α-cristobalite SiO2(101) with 4.9 single silanols per nm², reaction In-O-H* + Zr(NMe2)4 → In-O-Zr(NMe2)3* + HNMe2 (next cycle's ligand exchange; following O-H* + InMe3 → O-InMe2* + CH4 and then O-InMe2* + H2O → O-InMe(OH)* + CH4 and then O-InMe(OH)* + H2O → O-In(OH)2* + CH4; the grafted In is bonded to one O and one OH of the surface), 1.63 nm² cell
functional: HSE06-D3(BJ)//r2SCAN+rVV10
remark: the starting surface has a lower form
position of the reacted slab's lowest empty electronic state relative to E_vac after release of any product gas: -1.22 eV